First-principles data

r2SCAN ΔSCF on HSE06 geometries gives a Ga atom (bonded to 1 O at 2.04 Å and 3 As at 2.42 to 2.49 Å; 2.4 Å from the defect's centre; 1.1 Å into the GaAs from the interface) at an As dangling bond (backed by three Ga) (charge -1; 0.7 Å into the GaAs from the interface) in a stack of GaAs(110) with an overlayer of HfO2 (remark: atoms' shifts narrowly missed their lab check; one small model of the interface) a Ga 2p core-level shift relative to the same atom in the defect-free structure of -0.53 eV.